Computed values

With HSE06, we obtain for Ca2MgO3 (P-3m1, trigonal) a calculated bandgap energy of 5.74 eV.
With TPSSh, we obtain for C3Si2Sn3 (Cm, monoclinic) a calculated bandgap energy of 0.74 eV.
With HSE06, we obtain for Ge2In3N8YZn2 (C2, monoclinic) a calculated bandgap energy of 1.92 eV.
Calculations on a (010)-oriented BeTe2Zn surface (Pmc21, orthorhombic) (7.1 Å thin film) with HSE03 yield a calculated bandgap energy of 2.66 eV.
With HSE06, we obtain for a (11-20)-oriented Cd4S4SeSn surface (R3m, rhombohedral) (7.8 Å thin film) a calculated bandgap energy of 1.16 eV.
With PBEsol, we obtain for a (110)-oriented K2Li2SnTe4 surface (Fmm2, orthorhombic) (8.6 Å thin film) a calculated bandgap energy of 1.46 eV.
With HSEsol+SOC, we obtain for a (11-20)-oriented AgHfZn surface (P-6m2, hexagonal) (11.3 Å thin film) a calculated bandgap energy of 0.00 eV.
With HSE06, we obtain for the (010) surface of Ga3Al3Sb2PAs3 (Cm) (12.3 Å film) a calculated bandgap energy of 1.42 eV.
Calculations on Au2Mn2NNi4 (I4/mmm, tetragonal) with PBEsol+DMFT (remark: not the ground state) yield a calculated bandgap energy of 0.00 eV.
Calculations on Mg4NiO5 (C2/m, monoclinic) with PBEsol+DMFT yield a calculated bandgap energy of 5.83 eV.
With BEEF-vdW, we obtain for AuGa2MgSrZn (C2/m, monoclinic) a calculated bandgap energy of 0.00 eV.
Calculations on Ag2Ba2Sn (C2/c, monoclinic) with BLYP+D3 yield a calculated bandgap energy of 0.00 eV.
With WC, we obtain for Cd2MgSe2Te (P3m1, trigonal) a calculated bandgap energy of 0.42 eV.
Calculations on a (11-20)-oriented AuBiSr surface (P-6m2, hexagonal) (7.2 Å thin film) with HSE06 yield a calculated bandgap energy of 0.00 eV.
Calculations on the (110) surface of CsKSiH6 (F-43m) (11.4 Å film) with HISS+SOC yield a calculated bandgap energy of 3.61 eV.
With BEEF-vdW, we obtain for Al8CoCu5Ni2 (Amm2, orthorhombic) a calculated bandgap energy of 0.00 eV.
Calculations on a (100)-oriented surface of SrTiO3 (strontium titanate) (P21/m, monoclinic) (16.1 Å thin film) with HSE06 yield a calculated bandgap energy of 4.86 eV. Measurements on bulk SrTiO3 (perovskite, Pm-3m) find a band gap of 3.26 eV.
Calculations on Nb2Mn3Al (P63/mmc) with PBEsol+DMFT yield a calculated bandgap energy of 0.00 eV.
With vdW-DF3-opt2, we obtain for a (110)-oriented La2Sb surface (Pnma, orthorhombic) (8.1 Å thin film) a calculated bandgap energy of 0.00 eV. When bulk La2Sb (I4/mmm) is measured, the band gap is 0 eV (a metal, no gap).
With r2SCAN, we obtain for a (100)-oriented CuPd2Sc surface (I4/mmm, tetragonal) (6.0 Å thin film) a calculated bandgap energy of 0.00 eV.
Calculations on AsSbU (P4/nmm, tetragonal) with mBEEF yield a calculated bandgap energy of 0.00 eV.
With HSE06, we obtain for a (010)-oriented Ni2Pd3 surface (C2/c, monoclinic) (13.1 Å thin film) a calculated bandgap energy of 0.00 eV.
Calculations on Br5ClHf2K2 (Amm2, orthorhombic) with PBEsol yield a calculated bandgap energy of 0.00 eV.
With HSE06, we obtain for the (001) surface of NbV2Ga2 (C2/m) (14.5 Å film) a calculated bandgap energy of 0.00 eV.
With r2SCAN, we obtain for a (110)-oriented GaMgRu surface (I4mm, tetragonal) (11.2 Å thin film) a calculated bandgap energy of 0.00 eV.
With HSE06, we obtain for a (10-10)-oriented Sb2ZnZr6 surface (P-62m, hexagonal) (6.6 Å thin film) a calculated bandgap energy of 0.00 eV.
Calculations on Pb2Si3Ge5 (Imm2) with HSE06 yield a calculated bandgap energy of 0.00 eV.
With HSEsol, we obtain for As2CuPd7 (I4/mmm, tetragonal) a calculated bandgap energy of 0.00 eV.
With LDA, we obtain for a (110) film of Zr3RuO (about 9 Å thick (on the ordered crystal's own axes), with Hf for the outermost Zr) a calculated bandgap energy of 0.00 eV.
With HSE06, we obtain for Ba6BiK3O3Sb2 (C2/m, monoclinic) a calculated bandgap energy of 0.79 eV.
With PBEsol, we obtain for a (10-10) slab of CoPt (thickness ~9 Å, Al replacing the outermost Pt atoms) a calculated bandgap energy of 0.00 eV.
Calculations on Co3Fe2 (R-3m, rhombohedral) with HSE06 yield a calculated bandgap energy of 0.00 eV.